Simulation summary

formula  symmetry  system  functional  remark  result
Ga3Al2P3Sb2  Cm  S substituting for P (site 2 of 2), 1 in 9  r2SCAN+SOC  doubtful: it includes the strain energy of another functional's geometry  substitutional energy 0.44 eV
RbTlLiMnH6  P3m1, #156  -  HSE06  -  magnetic moment per atom 0.20 Bohr magnetons per atom
NbS2  R-3m, #166  -  LDA  -  average DOS within approximately ±0.4 eV of the Fermi level 0.526 states/eV per atom
W2STe3  P-3m1  Nb substituting for W (next to 6 Te), 8.33% Nb  LDA  -  calculated highest occupied to lowest unoccupied eigenvalue gap 0.000 eV
Mg2CdZnO4  P3m1  (11-20) surface, 8.3 Å film  LDA  -  ionisation energy 5.79 eV
HfTaFe4  F-43m, #216  v(Hf)^0, 24 atoms per supercell, pure elements as reference  PBEsol  -  E_f 3.51 eV
Sc3Ru2Ir  -  (10-10) film, about 8 Å thick ({211} on the underlying cubic axes)  LDA  -  electron work function 3.48 eV
Ir2Co2PtAl5  P-1, #2  -  HSE06  -  average DOS within approximately ±0.4 eV of the Fermi level 0.244 states/eV per atom
BaCa4Mg  P4/mmm  Ag substituting for Mg, 1 in 4  r²SCAN  -  average DOS within approximately ±0.4 eV of the Fermi level 1.126 states/eV per atom
Hf2Zr4CO2  C2/m, #12  -  LAK  -  average DOS within approximately ±0.4 eV of the Fermi level 0.663 states/eV per atom
Sc3Zr  C2/m, #12  Nb(Sc) (site 1 of 3), 1 out of 24  HSE03+SOC  -  average DOS within approximately ±0.4 eV of the Fermi level 1.260 states/eV per atom
CsRhSe2  P-3m1, #164  v(Cs)^0, 36-atom host supercell  HSE06  doubtful  net μ_spin per cell 1 μB